According to r2SCAN+rVV10, a Cl atom (bonded to Si of the surface) of reacted NbCl5 (split into Cl3Nb (on Ni and Si), Cl (on Si) and Cl (on Ni and Si)) on bare NiSi(010), in the setting Pnma, whose b is the shortest axis (coverage 0.89 per nm²) (remark: the thin slab distorts; the surface is metastable, as it has a lower form; other products may be lower) has a r(Cl_ads–Si_surf) of 2.09 Å and a vertical distance above the highest heavy atom of the adsorbate-free surface of 2.1 Å.

At the r2SCAN+rVV10 level, a Cl atom (in Cl3Si; bonded to Si) of the adsorbed product of the step SiCl3* → SiCl2* + Cl* (earlier: Si2Cl6 dissociates at its bond to SiCl3; SiCl3 = trichlorosilyl) on clean TiN(100) slab (coverage 0.86 × 10¹⁴ cm⁻²) (remark: the program warned about the relaxation's electronic state; the product may have lower forms) shows an interatomic distance between bonded Cl and Si atoms of 2.07 Å and a vertical distance above the highest heavy atom of the adsorbate-free surface of 4.3 Å.

At the r2SCAN+rVV10 level, a Cl atom (bonded to Si of the surface) of reacted GeCl4 (split into Cl3Ge (on Si) and Cl (on Si)) on Si(100)-(2×1), with one OH and one H on each dimer, and every OH on the same side of the row (coverage 0.85 per nm²) (remark: the surface is metastable, as it has a lower form; includes a rearrangement of the slab; other products may be lower) shows a r(Cl_ads–Si_surf) of 2.08 Å and a vertical distance above the highest heavy atom of the adsorbate-free surface of -0.1 Å.